DFT results

[r2SCAN] Ca2RuCu3Ga4 [#115]: electrons per atom (filled shells, Ga 4p) = 2.6, band centre from the Fermi level (filled shells, Ga 4p) = -2.69 eV
[r2SCAN+U] CaTiV(PO4)3 [#9]: electrons per atom (filled shells, O 2p) = 5.0, band centre from the valence band top (filled shells, O 2p) = -4.72 eV
[r2SCAN+U] K3CuZn2F9 [#12]: electrons per atom (filled shells, K 3p) = 6.0, band centre from the valence band top (filled shells, K 3p) = -11.17 eV, electrons per atom (filled shells, Cu 3d) = 9.1, band centre from the valence band top (filled shells, Cu 3d) = -3.35 eV, electrons per atom (filled shells, Zn 3d) = 10, band centre from the valence band top (filled shells, Zn 3d) = -3.74 eV
[r2SCAN] Ba4PbTi3O12 [Im-3m]: electrons per atom (filled shells, Ba 5p) = 5.9, band centre from the valence band top (filled shells, Ba 5p) = -10.27 eV, electrons per atom (filled shells, Pb 6s) = 0.8, band centre from the valence band top (filled shells, Pb 6s) = -7.66 eV, electrons per atom (filled shells, Pb 6p) = 0.9, band centre from the valence band top (filled shells, Pb 6p) = -4.16 eV
[r2SCAN+rVV10] C6H7BrO4 [#2]: electrons per atom (filled shells, Br 4p) = 5.1, band centre from the valence band top (filled shells, Br 4p) = -1.10 eV
[r2SCAN+rVV10] K8As2Se [#71]: electrons per atom (filled shells, Se 4p) = 5.4, band centre from the valence band top (filled shells, Se 4p) = -2.18 eV
[r2SCAN] UZrRh6 [P4/mmm]: electrons per atom (filled shells, Rh 4d) = 8.1, band centre from the Fermi level (filled shells, Rh 4d) = -2.89 eV
[r2SCAN+rVV10] PdCrTe6 [#2]: electrons per atom (filled shells, Te 5p) = 4.1, band centre from the Fermi level (filled shells, Te 5p) = -3.24 eV